compound & space group & case & functional & total net spin on iron atoms [electrons] & total net spin on gallium atoms [electrons] & total net spin on nitrogen atoms [electrons] & total net spin on silicon atoms [electrons] \\
\hline
wurtzite GaN & P63mc & Fe on Ga's site next to Si on Ga's site, charge +1, spin 5/2, about C1 symmetry & r²SCAN on HSE06 geometries & 4.00 & 0.11 & 0.88 & 0.01 \\